Computed values

1. Cu3Sn [P63/mmc, no. 194], beryllium on the tin site (BeSn), on 1 of 6 sublattice sites: r2SCAN lattice constant a 5.421 Å, lattice constant c 4.254 Å, mean distance from the doped site to its 12 nearest neighbours 2.564 Å, change in volume per atom -3.596 %
2. AsP5, 2D form: PBEsol (remark: doubtful) electron affinity 4.23 eV
3. SrLaAg2Ge2 [P-3m1, no. 164], neutral lanthanum vacancy defect (VLa), 24-atom supercell, referenced to the pure elements: HSE06 (remark: doubtful: it includes the strain energy of another functional's geometry) formation energy 4.51 eV
4. SrAu2SnSe4 [I222, no. 23]: HSE06 calculated smallest direct gap 1.059 eV